Relaxed structures from a DFT study of F on O's site next to a vacancy of Mg in MgO (Fm-3m)

They can include metastable forms, forms that only their symmetry keeps from distorting, and reference structures, such as a clean host or a free molecule. Many lattices were held, and may come from another functional. Learned potentials proposed many of the starting structures, and made any amorphous part.

A supercell with the defect (1 F, 79 Mg and 79 O atoms, charge +2, net moment 3 μB), relaxed in HSE06:
159
Lattice="4.2038 8.4076 -8.4076 8.4076 8.4076 4.2038 8.4076 -8.4076 4.2038" pbc="T T T"
O 8.403 4.231 -6.303
O 6.298 6.3 -6.304
Mg 6.338 8.439 -6.304
O 8.402 8.383 -6.304
O 8.412 12.609 -6.293
O 8.407 2.104 -4.204
Mg 10.515 2.101 -4.209
O 12.613 2.084 -4.176
O 6.278 4.212 -4.238
Mg 8.41 4.204 -4.201
O 10.515 4.206 -4.208
Mg 6.269 6.308 -4.166
O 8.39 6.303 -4.236
Mg 10.532 6.307 -4.195
O 6.296 8.398 -4.22
Mg 8.407 8.406 -4.2
O 10.512 8.404 -4.209
O 8.408 10.511 -4.205
Mg 10.516 10.503 -4.208
O 12.613 10.525 -4.188
O 10.538 12.619 -4.17
Mg 4.205 4.232 -4.14
O 4.208 6.301 -4.136
Mg 6.282 0.012 -2.101
O 8.414 -0.025 -2.104
Mg 10.478 0.032 -2.104
O 12.611 -0.01 -2.102
O 2.101 2.104 -2.102
Mg 4.199 2.099 -2.095
O 6.303 2.1 -2.106
Mg 8.399 2.107 -2.106
O 10.533 2.092 -2.106
O 14.69 2.092 -2.098
Mg 12.612 2.24 -2.102
O 4.203 4.2 -2.086
Mg 6.305 4.2 -2.09
O 8.403 4.201 -2.115
Mg 10.498 4.222 -2.105
O 12.612 4.236 -2.102
Mg 14.725 4.222 -2.098
O 6.307 6.303 -2.096
Mg 8.401 6.307 -2.103
O 10.499 6.307 -2.112
Mg 12.612 6.311 -2.102
O 14.724 6.307 -2.092
O 8.403 8.408 -2.111
Mg 10.499 8.396 -2.105
O 12.612 8.387 -2.102
Mg 14.724 8.396 -2.099
O 16.82 8.408 -2.093
Mg 12.612 10.4 -2.103
Mg 8.398 10.497 -2.105
O 10.523 10.516 -2.106
O 14.7 10.516 -2.098
F 12.611 12.491 -2.1
Mg 10.455 12.568 -2.104
Mg 14.768 12.568 -2.1
Mg 6.306 -2.102 0
O 8.436 -2.105 -0.037
Mg 10.556 -2.1 0.033
O 2.088 -0.012 0.018
Mg 4.196 -0.002 -0.001
O 6.306 -0.01 0
Mg 8.415 -0.002 0.001
O 10.523 -0.012 -0.018
Mg 12.613 -0.037 0.037
Mg 2.099 2.099 -0.002
O 4.199 2.093 0.012
Mg 6.306 2.098 0
O 8.413 2.093 -0.013
Mg 10.512 2.1 0.001
O 12.611 2.085 -0.028
Mg 14.708 2.101 0.005
Mg 4.204 4.198 0.01
O 6.305 4.197 -0.001
Mg 8.407 4.198 -0.011
O 10.51 4.2 -0.01
Mg 12.604 4.221 0.008
O 14.708 4.206 0.004
Mg 16.813 4.204 -0.004
Mg 6.306 6.306 0
O 8.407 6.305 -0.013
Mg 10.506 6.307 -0.01
O 12.604 6.307 0.001
Mg 14.692 6.307 -0.009
O 16.834 6.303 0.032
Mg 18.956 6.307 -0.038
Mg 8.406 8.413 -0.009
O 10.509 8.41 -0.007
Mg 12.605 8.398 0.008
O 14.711 8.404 0.005
Mg 16.816 8.406 -0.004
O 18.927 8.398 0.016
Mg 10.514 10.505 0.001
O 12.61 10.525 -0.017
Mg 14.707 10.503 0.004
O 10.541 12.621 -0.037
Mg 8.406 6.31 2.049
Mg 6.331 -4.216 2.101
O 8.422 -4.207 2.096
Mg 10.513 -4.208 2.115
Mg 4.346 -2.098 2.108
O 6.347 -2.103 2.095
Mg 8.428 -2.1 2.103
O 10.513 -2.105 2.109
Mg 6.33 0.012 2.101
O 8.419 0.001 2.096
Mg 10.513 0.003 2.111
O 12.612 0.006 2.114
Mg 14.712 0.003 2.11
Mg 4.213 2.107 2.105
O 6.309 2.1 2.105
Mg 8.413 2.099 2.095
O 10.51 2.104 2.102
Mg 12.606 2.098 2.108
O 14.71 2.106 2.098
Mg 6.306 4.2 2.089
O 8.408 4.199 2.084
Mg 10.507 4.2 2.087
O 12.597 4.201 2.107
Mg 14.688 4.192 2.102
O 16.82 4.231 2.099
O 6.304 6.302 2.094
O 10.506 6.302 2.093
Mg 12.591 6.307 2.101
O 14.672 6.305 2.108
Mg 16.673 6.31 2.097
O 18.925 6.3 2.1
O 8.407 8.414 2.089
Mg 10.506 8.41 2.093
O 12.601 8.408 2.107
Mg 12.613 -2.097 2.154
Mg 8.406 4.234 4.137
O 8.403 6.3 4.131
Mg 8.415 -4.187 4.196
O 10.51 -4.208 4.213
O 8.416 -2.1 4.202
Mg 10.513 -2.1 4.214
O 12.612 -2.103 4.216
Mg 8.414 -0.009 4.196
O 10.51 0.003 4.21
Mg 12.613 0.005 4.212
O 14.713 0.005 4.203
Mg 10.505 2.097 4.202
O 12.606 2.113 4.215
Mg 14.713 2.104 4.204
O 16.821 2.113 4.192
O 10.478 4.213 4.241
Mg 12.606 4.205 4.203
O 14.713 4.213 4.204
Mg 16.821 4.204 4.205
Mg 10.461 6.308 4.17
O 12.582 6.302 4.241
Mg 8.406 8.368 4.167
Mg 12.618 -2.101 6.306
Mg 14.715 0.002 6.297
Mg 12.621 2.09 6.309
O 14.717 2.106 6.309
Mg 16.821 2.097 6.299

A supercell with the defect (1 F, 79 Mg and 79 O atoms, charge +2, net moment 1 μB), relaxed in HSE06:
159
Lattice="4.2038 8.4076 -8.4076 8.4076 8.4076 4.2038 8.4076 -8.4076 4.2038" pbc="T T T"
Mg 4.206 6.302 -6.304
O 6.304 6.285 -6.338
Mg 8.401 6.304 -6.301
Mg 6.298 8.425 -6.298
O 8.401 8.409 -6.302
Mg 8.386 10.511 -6.315
Mg 12.599 0.019 -4.207
O 8.412 2.098 -4.194
Mg 10.502 2.104 -4.203
O 2.113 4.205 -4.209
Mg 4.207 4.206 -4.195
O 6.305 4.211 -4.19
Mg 8.405 4.205 -4.194
O 10.505 4.204 -4.213
Mg 12.6 4.192 -4.206
O 4.205 6.308 -4.204
Mg 6.3 6.3 -4.197
O 8.403 6.309 -4.208
Mg 10.5 6.294 -4.207
O 6.291 8.404 -4.199
Mg 8.383 8.395 -4.204
O 10.513 8.434 -4.207
Mg 12.556 8.365 -4.205
O 8.367 10.508 -4.197
Mg 10.369 10.512 -4.211
O 10.515 12.587 -4.207
Mg 12.576 12.646 -4.205
Mg 6.306 -0.006 -2.092
O 8.408 -0.007 -2.101
Mg 10.508 -0.005 -2.111
O 12.611 -0.004 -2.112
O 2.109 2.103 -2.103
Mg 4.207 2.103 -2.093
O 6.306 2.101 -2.09
Mg 8.407 2.102 -2.102
O 10.509 2.101 -2.113
Mg 12.607 2.104 -2.112
O 14.705 2.104 -2.1
O 4.203 4.207 -2.095
Mg 6.306 4.208 -2.095
O 8.408 4.209 -2.102
Mg 10.508 4.209 -2.111
O 12.611 4.207 -2.109
Mg 14.707 4.195 -2.094
O 16.812 4.2 -2.097
O 6.3 6.317 -2.091
Mg 8.407 6.308 -2.103
O 10.514 6.317 -2.114
Mg 12.616 6.302 -2.101
O 14.712 6.322 -2.119
Mg 16.808 6.299 -2.097
O 8.407 8.416 -2.103
Mg 10.515 8.408 -2.101
O 12.642 8.417 -2.139
Mg 8.409 10.509 -2.103
O 10.539 10.506 -2.14
Mg 12.666 10.51 -2.069
Mg 16.773 10.509 -2.058
Mg 10.518 12.609 -2.101
O 12.625 12.6 -2.12
Mg 14.714 12.563 -2.062
Mg 14.715 8.442 -2.033
O 14.72 10.501 -2.022
Mg 6.315 -2.096 0.003
O 8.41 -2.104 0.004
Mg 10.515 -2.104 -0.007
O 2.101 0.033 0
Mg 4.215 0.019 0.003
O 6.309 -0.003 0.013
Mg 8.407 -0.004 -0.012
O 10.509 -0.003 -0.014
Mg 12.608 -0.004 -0.014
Mg 2.101 2.107 0
O 4.213 2.103 0.01
Mg 6.312 2.103 0
O 8.405 2.099 -0.007
Mg 10.505 2.107 -0.049
O 12.606 2.099 -0.006
Mg 14.693 2.104 -0.002
Mg 4.214 4.192 0.002
O 6.31 4.204 0.009
Mg 8.408 4.206 -0.01
O 10.509 4.21 -0.013
Mg 12.608 4.207 -0.01
O 14.702 4.204 0.006
Mg 16.791 4.216 0.001
Mg 6.315 6.292 0.003
O 8.411 6.309 0.003
Mg 10.515 6.303 -0.008
O 12.61 6.307 0.001
Mg 14.708 6.304 0.007
O 16.812 6.303 -0.003
Mg 18.907 6.312 -0.003
Mg 8.434 8.395 -0.001
O 10.524 8.405 -0.006
Mg 12.615 8.404 0.014
O 14.713 8.399 0.02
Mg 16.814 8.403 0.014
O 18.912 8.405 -0.012
Mg 10.532 10.511 0
O 12.612 10.506 0.01
Mg 14.713 10.512 0.046
Mg 10.507 0.031 2.038
O 10.504 2.1 2.041
Mg 6.304 -4.207 2.106
O 8.41 -4.207 2.096
Mg 10.516 -4.214 2.094
O 6.305 -2.101 2.1
Mg 8.413 -2.108 2.098
O 10.51 -2.085 2.119
Mg 12.607 -2.107 2.1
Mg 6.302 0 2.098
O 8.435 0.008 2.136
O 12.58 0.011 2.139
Mg 14.709 0 2.1
O 6.322 2.099 2.132
Mg 8.444 2.104 2.063
Mg 12.564 2.103 2.065
O 14.684 2.098 2.139
Mg 6.306 4.202 2.098
O 8.417 4.195 2.118
Mg 10.507 4.168 2.06
O 12.596 4.191 2.122
Mg 14.706 4.202 2.101
O 16.815 4.193 2.102
O 6.305 6.307 2.102
Mg 8.411 6.306 2.096
O 10.51 6.29 2.128
Mg 12.608 6.304 2.1
O 14.708 6.295 2.116
Mg 16.815 6.302 2.102
O 18.922 6.297 2.09
O 8.412 8.41 2.097
Mg 10.516 8.425 2.093
O 12.61 8.403 2.112
O 8.396 -6.304 4.194
O 10.509 -4.223 4.204
Mg 10.509 -2.21 4.205
O 8.421 -2.095 4.199
O 12.598 -2.096 4.208
F 10.512 -0.122 4.203
Mg 12.67 -0.049 4.207
O 14.71 0.027 4.206
O 8.414 2.098 4.2
O 12.614 2.09 4.208
Mg 14.862 2.104 4.209
O 16.858 2.101 4.196
O 10.506 4.199 4.203
Mg 12.645 4.239 4.207
O 14.706 4.177 4.206
Mg 16.84 4.216 4.203
O 8.43 6.298 4.199
O 12.585 6.295 4.207
Mg 10.507 6.449 4.2
O 12.585 0.006 6.272
Mg 14.715 0 6.31
O 14.694 2.099 6.272
Mg 16.838 2.103 6.315
O 12.601 4.193 6.288
